First-principles data

formula	symmetry	case	functional	remark	result
YNi4Ga2Al	R-3m	(11-20) surface, 4.0 Å film	r2SCAN	-	electronic density of states near the Fermi level (within about 0.2 eV) 0.697 states/eV per atom
SrRuO3	C2221	Pb substituting for Sr (10-fold site), 1 in 8	vdW-DF	doubtful: it includes the strain energy of another functional's geometry	substitution energy E_sub 4.62 eV
CaAg2Se2(11-20) surface	P-3m1	film thickness 6.4 Å	PBEsol	-	electron affinity 3.68 eV
LaIn2Sn	P4/mmm	Sr on the La site, 1-in-8 replacement	r2SCAN+SOC	-	substitution energy E_sub 0.86 eV
RbCrSe2	R3m	(11-20) surface, 3.8 Å film	r2SCAN+SOC	-	maximum site-projected spin moment 3.237 Bohr magnetons; largest magnitude of the atomic orbital moment μL 0.005 Bohr magnetons
Tm	-	(001)-oriented film, roughly 8 angstroms thick	PBEsol	doubtful	electronic density of states near the Fermi level (within about 0.2 eV) 11.28 states/eV per atom; spin polarization near EF -29.27 %; maximum site-projected spin moment 1.288 Bohr magnetons
EuGa4(100) surface	I4/mmm	film thickness 6.5 Å	HISS	-	work function Φ 4.17 eV
Ga3NPAs(100) surface	Imm2	film thickness 3.7 Å	HSE06	-	calculated electronic band gap 1.37 eV
TiNbSe4	C2/m	-	HSE06	-	calculated electronic band gap 0.00 eV
ordered Ba0.5Sr0.25Ca0.25O	P4/mmm	-	LDA (VWN)	doubtful: it includes the strain energy of another functional's geometry	mixing energy relative to Sr3CaO4 and Ba3CaO4 in the Pm-3m structure 33.30 meV/atom
Fe2Si	P-3m1	Sb on the Si site, 8.33% Sb doping	r2SCAN+rVV10	doubtful: the run may have ended in a false, metastable or unconverged electronic or spin state	electronic density of states near the Fermi level (within about 0.4 eV) 0.735 states/eV per atom; spin polarization near EF -26.64 %; net spin magnetic moment per cell 42.27 Bohr magnetons; maximum site-projected spin moment 2.732 Bohr magnetons
V6FeIr	Pm-3	-	r2SCAN	-	E_form -0.31 eV atom⁻¹
ZnBr2	I-42d	Hg on the Zn site, 1-in-10 replacement	HSE06	-	calculated widest DOS gap near the Fermi level EF 3.951 eV; calculated energy gap between occupied and unoccupied states 3.951 eV
La9In3O2	P-3m1	neutral O vacancy, supercell size: 28 atoms, reference: pure elements	PBEsol	-	formation energy E_f 6.08 eV
CaMgIn(001) surface	Pnma	film thickness 8.7 Å	r2SCAN+SOC	-	electronic density of states near the Fermi level (within about 0.2 eV) 0.841 states/eV per atom
Rb2PdBr4Cl2(101) surface	I4/mmm	film thickness 11.8 Å	sX-LDA	-	calculated electronic band gap 1.32 eV
Mn2Fe	C2/c	-	MEAM (force field)	-	VRH shear modulus G 38.06 GPa; Young's modulus (Voigt–Reuss–Hill average) 104.9 GPa; Voigt-Reuss-Hill Poisson ratio ν_VRH 0.378; polycrystalline longitudinal sound velocity 5.077 km s⁻¹; transverse sound velocity vt of the polycrystalline aggregate 2.250 km s⁻¹; Debye temperature from elastic constants 328.4 K
fcc Ir	Fm-3m	Ge substituting for Ir, 1 in 27	r2SCAN+SOC	-	substitution energy E_sub 0.66 eV
Hf3VSe6Te2	Pm	-	r2SCAN+D3(BJ)	-	E_form -1.20 eV atom⁻¹
hexagonal GeO2(10-11) surface	-	film thickness 13.8 Å	HSE06	-	electron affinity 6.53 eV
ZrRh5Al4	P4/mmm	-	SevenNet-0 (machine-learned potential)	-	bulk modulus B 197 GPa
Ta3W4Mo	P4/mmm	-	PET-OMAD-S (machine-learned potential)	-	minimum optical phonon frequency ω_min at the Γ point (imaginary modes negative) 54.67 cm-1
SrCa5Ag6	P2/m	-	OFR2	-	electronic density of states near the Fermi level (within about 0.4 eV) 0.681 states/eV per atom
Sc3AgIn2	P-3m1	-	PET-OMat-S (machine-learned potential)	-	E_form -0.40 eV atom⁻¹